At the GLLB-SC level, PbCdTe2 in I4/mcm shows an electron effective mass of 0.24 m_e.
At the GGA-PBEsol level, Rh2O3(III)-type In2O3 shows an electron effective mass of 0.15 m_e. Measurements on In2O3 (Ia-3) find an electron mass of 0.3 m_e (density-of-states).
At the mBJ level, Ca2TiZrO6 in P4/mmm (pressurized to 4 GPa) shows an electron effective mass of 0.75 m_e.
According to TPSS, LaYO3 in P3m1 ((0001)-plane biaxial strain: +1.2%) has an electron effective mass of 1.00 m_e.